Simulation summary

Task: estimate the mTASK result for ZnGeP2 (Pna21).
Answer: calculated minimum direct band gap 2.111 eV
Experiment gives ZnGeP2 (I-42d) a smallest direct gap of 2.34 eV (300 K, reflectance spectra).

Task: estimate the MACE-MPA-0 (machine-learned potential) result for HfVInN (P-3m1, No. 164).
Answer: Voigt–Reuss–Hill shear modulus 59.78 GPa, isotropic Young's modulus in the Voigt–Reuss–Hill (VRH) scheme 153.2 GPa, elastic modulus C11 196.6 GPa, elastic modulus C12 68.49 GPa, elastic modulus C13 77.63 GPa and elastic modulus C33 214.5 GPa

Task: estimate the r2SCAN result for LiTiZnGa (Pmmm, No. 47) (with the lattice vectors of MgTiZnGa).
Answer: average distance from each atom to its closest neighbor 2.770 Å and ⟨d⟩ from the Li site to its 12 NNs 2.831 Å

Q: What does PBEsol give for Ba3Ta2O8 (R-3m, No. 166)?
A: The average electron effective mass is 0.42 m₀.